First-principles data

The band of the Si-O stretch of OH bonded to Si (mixed with the bend of OH bonded to Si; motion of the slab's own bonds; 5 modes per cell) at the reacting site before the step O-H* + SiH2I2 → O-SiH2I* + HI on α-cristobalite SiO2(101) with 4.9 single silanols per nm² (1.6 nm² cell) was studied in rev-vdW-DF2 (remark: not checked against measurements), where its infrared intensity per cell for polarization perpendicular to the surface equals 320 km/mol.